Simulation summary

crystal, symmetry, system, theory, remark, result
zinc aluminum selenide (ZnAl₂Se₄), "I4̄2m, No. 121", -1% biaxial strain in the (110) plane, DFT-PBEsol, -, ΔE vs. the undeformed cell 1.544 meV per atom; mean in-plane stress (negative in compression) -1.076 GPa
NiAs-type CrSe, -, -, DFT-PBEsol, not the ground state, frequency of the lowest Γ-point optical mode (negative values denote imaginary frequencies) 158.0 cm⁻¹
PdSeO4, C2/c, +2.4% uniaxial strain along [100], DFT-PBEsol, -, calculated band gap E_g 1.3 eV
Pb₂Sn₂SeTe₃, "R3m, No. 160", +0.5% biaxial strain in the (0001) plane, DFT-r2SCAN, "doubtful: the cells may differ in a second way, such as a distortion that only some of them made, so their differences needn't come from the stated change", frequency of the lowest Γ-point optical mode (negative values denote imaginary frequencies) -42.50 cm⁻¹
HfTiSe₂Te₂, "P3̄m1, No. 164", -, r2SCAN+rVV10, doubtful: it includes the strain energy of another functional's geometry, heat of formation -1.1 eV/atom
In2GaAlSb3As, P1, -, PBEsol0, -, calculated band gap E_g 1.6 eV
Ge3Ga3Sb3Se2S, P31m, -, DFT (LDA), doubtful: it relaxed to a cell whose proportions differ from the given one's by over 8%, highest Γ-point phonon frequency of the simulation cell 291.2 cm⁻¹
Ge₃N₄, "P31c, No. 159", +1.2% uniaxial strain along [11-20], PBEsol0, -, calculated band gap E_g 4.4 eV
In₃Al₂As₃Sb₂, "R3m, No. 160", -, MACE-MPA-0 (machine-learned potential), -, frequency of the lowest Γ-point optical mode (negative values denote imaginary frequencies) 26.04 cm⁻¹
InMnGaF6, P312, -3% biaxial strain in the (0001) plane, DFT-HSE06, -, magnetic moment per atom 0.6 μB/atom
BaClBr, "P4/nmm, No. 129", -, DFT-r2SCAN, -, static relative permittivity 7
Sc-Hf-Zr-Ni compound Sc₃Hf₂ZrNi₆, "C2/m, No. 12", -, PET-OMat-S (machine-learned potential), doubtful: the cell and its end members may not have kept one structure, enthalpy of mixing ΔH_mix from the P4/mmm end members ScZrNi₂ and ScHfNi₂ -0.617 meV per atom